Computed values

a-HfO2 (6.7 OH/nm²), reaction O-H* + Mo(PhEt)2 → O-Mo(PhEt)(PhEt·H)* (Mo(PhEt)2 = bis(ethylbenzene)molybdenum), 1.19 nm² cell, gas at 10 Pa | transition-state theory on HSE06-D3(BJ)//r2SCAN+rVV10 (remark: r2SCAN+rVV10 missed its lab check on sticking probabilities; a lower path may exist; crowded by its periodic images; one patch of a glass that a learned potential made) | k_B T² d ln k/dT for the reaction from the adsorbed state at 250 °C: 1.77 eV | log10 of the rate constant from the adsorbed state in s⁻¹ at 250 °C: -5.2 | log10 of the reverse rate constant in s⁻¹ at 250 °C: 3.3 | log10 of the one-way (forward) rate per site in s⁻¹ at 250 °C, with no reverse reaction: -5.2